Computed values

Formula; Case; Functional; Remark; Result
a-SiO₂ (4.1 OH/nm²); "reaction O-H* + MoCp2H2 → O-MoH(C5H5)2* + H2 (MoCp2H2 = bis(cyclopentadienyl)dihydridomolybdenum) at a full inhibitor layer of bis(dimethylamino)dimethylsilane (bound by SiMe2(NMe2)2 + H* → SiC4H12N* + C2H7N; 2.1 per nm²), slab cell with a surface area of 1.45 nm²"; rev-vdW-DF2//r²SCAN+rVV10; "not checked against measurements; a spectator ligand has slipped on or left its metal; an unconfirmed saddle; one patch of a glass that a learned potential made; the slab has a lower form"; "transition-state energy relative to the separated reactants 2.31 eV; activation barrier from the adsorbed state 3.08 eV; shift of the transition-state energy by the inhibitor, inhibited less uninhibited surface, each at its best site 2.10 eV"
bare W(110); "reaction Mo(C6H6)2 → Mo(C6H6)* + C6H6* at a full inhibitor layer of acetic acid (bound by AcOH → C2H3O2* + ½ H2; 7.4 per nm²), less one molecule per cell,, 1.48 nm² cell"; r²SCAN+rVV10; "not checked against measurements; a lower path may exist; a structure isn't fully relaxed; a surface atom is drawn up, over an unknown barrier; from a constrained structure, not a true saddle; the inhibitors move aside, over an unknown barrier"; "transition-state energy relative to the separated reactants 8.50 eV; shift of the transition-state energy by the inhibitor, inhibited less uninhibited surface, each at its best site 12.20 eV"
amorphous HfO2 with 6.7 OH per nm²; "reaction HfCl4 → HfCl3* + Cl* at a full inhibitor layer of trimethoxy(propyl)silane (bound by Si(nPr)(OMe)3 + H* → SiC5H13O2* + CH4O; 2.5 per nm²), 1.19 nm² cell"; HSE06-D3(BJ)//r²SCAN+rVV10; "not checked against measurements; from a constrained structure, not a true saddle; one patch of a glass that a learned potential made; the top may be a constrained point on the way into the layer"; "transition-state energy relative to the separated reactants -0.54 eV; shift of the transition-state energy by the inhibitor, inhibited less uninhibited surface, each at its best site 1.82 eV"
bare Cu(111); "reaction Ru(tmm)(CO)3 → Ru(tmm)(CO)2* + CO* (Ru(tmm)(CO)3 = tricarbonyl(trimethylenemethane)ruthenium) at a full inhibitor layer of pyridine (bound by pyridine → C5H4N* + ½ H2; 4.7 per nm²), 1.48 nm² cell"; optB88-vdW//r²SCAN+rVV10; "not checked against measurements; a higher saddle may lie on the way; a surface atom is drawn up, over an unknown barrier; an unconfirmed saddle"; "transition-state energy relative to the separated reactants 1.92 eV; activation barrier from the adsorbed state 2.53 eV; shift of the transition-state energy by the inhibitor, inhibited less uninhibited surface, each at its best site 1.96 eV"
non-crystalline SiCN hydrogenated to 39 at.% H (cell formula Si₃₆N₂₂C₂₈H₅₄); reaction Si-H + H2 → Si-H + H2 of one molecule with one Si-H bond, for a single site chosen for its low-energy transition state, bond length 1.48 Å, the Si under attack bound to 1 H and 3 C and the departing H to 1 Si; PBE0-D3(BJ) on r²SCAN+rVV10 geometries; "barely checked against measurements; the glass is a bond-switching model; other bonds change too; probably about 0.2 eV too low, to judge by coupled cluster on molecules; the highest of 2 saddles"; "ΔE‡ (relative to the separated gas molecule and glass) 1.69 eV; activation energy relative to the molecule's lowest-energy state next to the bond 1.55 eV"
bare Ru(0001) surface; "reaction [C2H3O2]* + Ta(NMe2)5 → NMe2* + [C2H3O2]Ta(NMe2)4* (Ta(NMe2)5 = pentakis(dimethylamido)tantalum) at a full inhibitor layer of acetic acid (bound by AcOH → C2H3O2* + ½ H2; 7.6 per nm²), less one molecule per cell,, slab cell with a surface area of 1.57 nm²"; rev-vdW-DF2//r²SCAN+rVV10; "not checked against measurements; from a constrained structure, not a true saddle"; "transition-state energy relative to the separated reactants 3.23 eV; activation barrier from the adsorbed state 3.75 eV"
a-Al₂O₃ (7.2 OH/nm²); "reaction O-H* + AlMe3 → O-AlMe2* + CH4 (AlMe3 = trimethylaluminium) at a full inhibitor layer of aniline (bound by aniline + OH* → C6H6N* + H2O; 4.5 per nm²), slab cell with a surface area of 1.11 nm²"; r²SCAN+rVV10; "not checked against measurements; one patch of a glass that a learned potential made; the slab has a lower form"; "transition-state energy relative to the separated reactants 0.54 eV; activation barrier from the adsorbed state 1.04 eV; shift of the transition-state energy by the inhibitor, inhibited less uninhibited surface, each at its best site 2.07 eV; reaction energy with the products still adsorbed, referenced to the separated reactants -0.72 eV; reaction energy from the separated reactants to the separated products -2.26 eV"
a-Si₃N₄ slab terminated by NH₂ (4.3 nm⁻²) and NH (4.3 nm⁻²); "reaction N-H* + MoO2Cl2 → N-MoO2Cl* + HCl at a full inhibitor layer of dichlorodimethylsilane (bound by SiMe2Cl2 + H* → SiC2H6Cl* + HCl; 2.6 per nm²), slab cell with a surface area of 1.16 nm²"; optB88-vdW//r²SCAN+rVV10; "not checked against measurements; its edge-sharing tetrahedra may be unusually reactive; one patch of a glass that a learned potential made; the slab has a lower form"; "transition-state energy relative to the separated reactants 0.48 eV; activation barrier from the adsorbed state 1.25 eV; reaction energy with the products still adsorbed, referenced to the separated reactants 0.04 eV; reaction energy from the separated reactants to the separated products 0.30 eV"
hydroxylated monoclinic ZrO2(-111), with 4.5 bridging OH per nm²; "reaction O-[C5H13O2Si]* + MoO2Cl2 → O-MoOCl2(O[C5H13O2Si])* at a full inhibitor layer of trimethoxy(propyl)silane (bound by Si(nPr)(OMe)3 + H* → SiC5H13O2* + CH4O; 2.3 per nm²), 1.33 nm² cell"; HSE06-D3(BJ)//r²SCAN+rVV10; "not checked against measurements; from a constrained structure, not a true saddle; the true top may be higher"; "transition-state energy relative to the separated reactants 0.31 eV; activation barrier from the adsorbed state 0.80 eV"
a-TiO₂ (4.1 OH/nm²); "reaction O-H* + Hf(NMe2)4 → O-Hf(NMe2)3* + HNMe2 (Hf(NMe2)4 = tetrakis(dimethylamido)hafnium) at a full inhibitor layer of pyridine (bound by pyridine + H* → C5H6N*; 1.4 per nm²), less one molecule per cell,, slab cell with a surface area of 1.46 nm²"; optB88-vdW//r²SCAN+rVV10; "not checked against measurements; from a constrained structure, not a true saddle; one patch of a glass that a learned potential made"; "transition-state energy relative to the separated reactants -2.24 eV; activation barrier from the adsorbed state 0.02 eV; shift of the transition-state energy by the inhibitor, inhibited less uninhibited surface, each at its best site -0.07 eV"